First-principles data

At the r²SCAN on r²SCAN+rVV10 geometries level, an O atom (in C8H11O2Si; bonded to C and Si; one of 2 alike) of reacted SiPh(OMe)3 (split into C8H11O2Si (on O) and CH3O (on Si)) on dehydrated amorphous SiO₂ with strained, exposed Si sites and 1.4 free OH/nm² (adsorption density 0.69 nm⁻²) (remark: one small patch, and a learned potential made the glass; the surface is metastable, as it has a lower form; other products may be lower) shows a Bader charge of O (ground state) of -1.39 e, a Bader charge of O (with the core hole, counting its charge) of -0.78 e, an adsorbate's gain of Bader electrons with the core hole (which overstates the charge transfer) of 0.08 and a range of the initial-state O 1s shifts over the like atoms (highest less lowest) of 0.09 eV.
According to LAK on r²SCAN geometries, an O atom (bonded to 1 In, 1 Ga and 2 Zn; 3.61 Å from the defect) at interstitial H (charge +1; as a hydroxyl; nearest metals Ga at 2.5 Å, Zn at 2.7 Å, In at 2.9 Å, Ga at 3.0 Å and In at 3.0 Å) in amorphous InGaZnO4 of low density (5.24 g/cm³) (remark: such values missed their lab check; a learned potential made the glass) has a quadrupole coupling C_Q of ¹⁷O of -3.35 MHz.
According to optB88-vdW//rev-vdW-DF2, the reaction cyclo[C(CH(CH3)2)CH2CH2CH(CH3)CH2CH2]* → cyclo[C(CH(CH3)2)CH2CH2CH(CH3)CH2CH]* + H* on Ru(0001) (remark: not checked against measurements) has a reaction energy (each species adsorbed separately) of -0.64 eV.
According to PBEsol ΔSCF on r²SCAN+rVV10 geometries, a surface Mo atom (bonded to 10 Mo, and to 2 F of the adsorbate; 0.1 Å above the adsorbate-free surface's top heavy atom) beside reacted hexafluorobutadiene (split into C4F4 (on Mo) and 2 × F (on Mo)) on bare Mo(110) (coverage 0.89 per nm²) (remark: its lab check passed, but had no case like this; other products may be lower) has a core-level Mo 3d5/2 binding energy (from the Fermi level, calibrated to one measured line) of 228.05 eV and a core-level Mo 3d5/2 binding-energy shift (relative to the substrate's own line) of 0.15 eV.
At the r²SCAN+rVV10 level, the 5-cation-layer free-standing R3 HfO₂(111) slab (5.1 × 5.1 × 5.1 Å cell setting, bare surfaces identified by the as-cleaved polarization direction) (remark: not checked against measurements; the film left that phase as it relaxed, and what it became depends on the search) shows a mean bond length of O bound to 2 cations (at the polarization's negative face) of 1.99 Å, a mean Bader charge of O bound to 2 cations (at the polarization's negative face) of -1.25 e, a mean bond length of O bound to 3 cations (at the polarization's negative face) of 2.12 Å, a mean Bader charge of O bound to 3 cations (at the polarization's negative face) of -1.33 e, a mean bond length of O bound to 4 cations (at the polarization's negative face) of 2.18 Å and a mean Bader charge of O bound to 4 cations (at the polarization's negative face) of -1.33 e.